Calculations on a Pd_La center in bixbyite lanthanum oxide (Wyckoff 8a site, 6-fold coordinated by O, mean neighbour distance 2.45 Å) with G₀W₀@r2SCAN + r2SCAN relaxation energies (remark: less sure for a partly filled d or f shell; r2SCAN misplaces the host's 4f levels; a charge may not be stable; the host's gap may be too narrow; not converged with the cell's size; not checked against measurements) yield a (+1/0) defect level above the top of the valence band of 2.24 eV, a (0/-1) defect level above the top of the valence band of 2.30 eV, a (-1/-2) defect level above the top of the valence band of 3.02 eV and a (-2/-3) defect level above the top of the valence band of 3.24 eV.